Calculated properties

Formula & Symmetry & Case & Functional & Remark & Result \\
\hline
Cl adatom on a freestanding SnO monolayer & - & - & dielectric-dependent range-separated hybrid r2SCAN & the defect holds the carrier little better than the perfect sheet does; an unsure charge correction; such values missed their lab check & E(1-/2-) - E_VBM 5.34 eV; E_CBM - E(1-/2-) 0.28 eV; Fermi-level position of the -1/-2 charge-state transition, with the vacuum level as zero -1.71 eV \\
germanium & - & fluorine–sulfur defect pair (F_i–S_Ge), net spin 1 μB at charge 0 and 0 μB at charge -1 & DD-r2SCAN & one charge is never the lowest (negative U); it has rearranged away from the named sites & E(0/1-) - E_VBM 0.60 eV; E_CBM - E(0/1-) 0.11 eV \\
alpha-arsenic tritelluride & - & calcium atom occupying an arsenic lattice site (CaAs), on the 4i site with 3 Te neighbours at a mean 2.67 Å & DD-RSH-CAM + a hydrogenic model with r2SCAN's band mass & spin-orbit coupling matters here, and is left out; this method missed its lab check & E(0/1-) - E_VBM 0.00 eV; E_CBM - E(0/1-) 0.60 eV \\
rutile (titania) & - & titanium vacancy (VTi), net spin 1 μB at charge -1 and 0 μB at charge -2, in a metastable form at charge -2 & r2SCAN meta-GGA & one charge is never the lowest (negative U); depends on the cell's size; this method missed its lab check & E(1-/2-) - E_VBM 0.88 eV; E_CBM - E(1-/2-) 1.34 eV \\
gallium(III) arsenide & - & osmium atom occupying a gallium lattice site (OsGa), net spin 0 μB at charge +1 and 1 μB at charge 0 & HISS & this method missed its lab check & E(1+/0) - E_VBM 0.82 eV; E_CBM - E(1+/0) 0.90 eV \\
1T-hafnium disulphide & P-3m1, no. 164 & vanadium atom occupying a hafnium lattice site & r2SCAN+rVV10 with HSE06 band edges & less sure for a partly filled d or f shell; this method missed its lab check & E(1+/0) - E_VBM 0.31 eV; E_CBM - E(1+/0) 1.54 eV; E(0/1-) - E_VBM 0.65 eV; E_CBM - E(0/1-) 1.21 eV \\
Si2N2O & Cmc21 & Cr on Si's site, net spin 1 μB at charge +1 and 2 μB at charge 0 & DD-r2SCAN & - & E(1+/0) - E_VBM 1.09 eV; E_CBM - E(1+/0) 6.96 eV \\
HfZrO4 & P-1 & interstitial Co, an ordered alloy & DD-RSH-CAM & a lower state may be missing; less sure for a partly filled d or f shell; a charge may not be stable; this method missed its lab check & E(1+/0) - E_VBM 5.71 eV; E_CBM - E(1+/0) 0.82 eV; E(0/1-) - E_VBM 5.73 eV; E_CBM - E(0/1-) 0.80 eV \\
luzonite Ga0.75Al0.25As & P-43m, no. 215 & hafnium atom occupying an aluminum lattice site (HfAl), an ordered alloy & DD-RSH-CAM & spin-orbit coupling matters here, and is left out; less sure for a partly filled d or f shell; this method missed its lab check & E(1+/0) - E_VBM 1.44 eV; E_CBM - E(1+/0) 0.45 eV \\
monoclinic gallium(III) oxide & - & hydrogen–vacancy defect pair (H_i–V_Ga), on the Ga site with 4 O neighbours at a mean 1.84 Å, net spin 1 μB at charge -1 and 0 μB at charge -2, in a metastable form at charge -2 & DD-r2SCAN & - & E(1-/2-) - E_VBM 3.08 eV; E_CBM - E(1-/2-) 2.46 eV \\
bixbyite In2O3 & Ia-3 & Mo on In's site next to N on O's site, in its lowest form at each charge & HSE06 hybrid DFT & its two charges lie on unlike sites or axes; not checked against measurements & E(2+/1+) - E_VBM 2.25 eV; dε(+2/+1)/dP, referenced to the VBM -14 meV/GPa; pressure derivative of the (+2/+1) level depth below the conduction-band minimum 51 meV/GPa \\
ordered Ga0.75Al0.25P & P-43m, no. 215 & arsenic in an interstitial position (As_i), an ordered alloy & HSE06 hybrid DFT & a lower state may be missing; the guest may have taken a host atom's site; this method missed its lab check & E(1+/1-) - E_VBM 1.35 eV; E_CBM - E(1+/1-) 0.94 eV \\
wurtzite beryllia & P63mc, no. 186 & beryllium vacancy (VBe), net spin 2 μB at charge 0 and 1 μB at charge -1 & r2SCAN meta-GGA & this method missed its lab check & E(0/1-) - E_VBM 1.12 eV; E_CBM - E(0/1-) 7.44 eV \\
BiSbTe3 & P2/m, no. 10 & arsenic atom occupying a tellurium lattice site (AsTe), an ordered alloy, on the 2n site with 1 Sb + 2 Bi neighbours at a mean 3.04 Å & HSE06 + a hydrogenic model with r2SCAN's band mass & an unsure finite-size correction; spin-orbit coupling matters here, and is left out; this method missed its lab check & E(0/1-) - E_VBM 0.00 eV; E_CBM - E(0/1-) 0.63 eV \\
aluminum nitride & - & tantalum in an interstitial position (Ta_i) & HSE06 hybrid DFT & a lower state may be missing; spin-orbit coupling matters here, and is left out; less sure for a partly filled d or f shell; a charge may not be stable; the host's gap may be too narrow; this method missed its lab check & E(1-/2-) - E_VBM 5.55 eV; E_CBM - E(1-/2-) 0.05 eV \\
zirconium orthosilicate & I41/amd, no. 141 & chlorine in an interstitial position (Cl_i) & G0W0@r2SCAN + r2SCAN relaxation energies & a lower state may be missing; an unsure finite-size correction; the host's gap may be too narrow; not converged with the cell's size; not checked against measurements & E(4+/3+) - E_VBM 0.42 eV; E(3+/1+) - E_VBM 1.60 eV \\
α-tellurium dioxide & - & silver in an interstitial position (Ag_i) & G0W0@r2SCAN + r2SCAN relaxation energies & a lower state may be missing; less sure for a partly filled d or f shell; an unsure finite-size correction; the carriers may be the host's own; a charge may not be stable; the host's gap may be too narrow; not converged with the cell's size; not checked against measurements & E(3+/2+) - E_VBM 0.35 eV \\
diamond cubic Si & Fd-3m & Au on Si's site next to interstitial Mn, in its lowest form at each charge & DD-r2SCAN & - & E(0/1-) - E_VBM 0.82 eV; dε(0/-1)/dP, referenced to the VBM 3 meV/GPa; pressure derivative of the (0/-1) level depth below the conduction-band minimum -20 meV/GPa \\
wurtzite ZnO & P63mc & Sb on Zn's site, net spin 0 μB at charge +3 and 1 μB at charge +2, in a metastable form at charge +3 & HSE06 hybrid DFT & one charge is never the lowest (negative U) & E(3+/2+) - E_VBM 1.22 eV; E_CBM - E(3+/2+) 1.33 eV \\
an extra Rh atom in amorphous GeSe2 & - & mean over cells' lowest sites & r2SCAN+rVV10 on r2SCAN geometries & not checked against measurements; a learned potential made the glass; the guest binds to a flaw of the glass in some cells; a charge between them is left out, as it didn't stay on the guest; inside a band & E(3+/1+) - E_VBM -0.82 eV \\
monoclinic zirconium dioxide & P21/c, no. 14 & scandium–chlorine defect pair (ScZr–ClO), in its lowest form at each charge & r2SCAN meta-GGA & one charge would lose its carrier to a band; not checked against measurements & E(0/1-) - E_VBM 4.18 eV; dε(0/-1)/dP, referenced to the VBM 17 meV/GPa; pressure derivative of the (0/-1) level depth below the conduction-band minimum -16 meV/GPa \\
free-standing 1T-SnS2 monolayer with an B interstitial inside the layer & - & - & r2SCAN+rVV10 & depends on the cell's size; a carrier spreads over the cell; such values missed their lab check & E(1+/0) - E_VBM 1.51 eV; E_CBM - E(1+/0) 0.45 eV; Fermi-level position of the +1/0 charge-state transition, with the vacuum level as zero -5.61 eV \\
ordered AlSb0.75As0.25 & P-43m, no. 215 & tantalum atom occupying an aluminum lattice site (TaAl), an ordered alloy & HSE06 hybrid DFT & spin-orbit coupling matters here, and is left out; less sure for a partly filled d or f shell & E(1+/0) - E_VBM 0.46 eV; E_CBM - E(1+/0) 0.97 eV \\
sapphire (aluminum oxide) & - & arsenic atom occupying an oxygen lattice site (AsO), net spin 1 μB at charge +4 and 0 μB at charge +3 & HISS & it has rearranged away from the named sites; an unsure charge correction; this method missed its lab check & E(4+/3+) - E_VBM 3.64 eV; E_CBM - E(4+/3+) 5.80 eV \\
gallium(III) nitride & - & calcium–boron defect pair (CaGa–BGa), net spin 1 μB at charge 0 and 0 μB at charge -1 & DD-r2SCAN & - & E(0/1-) - E_VBM 1.37 eV; E_CBM - E(0/1-) 2.33 eV \\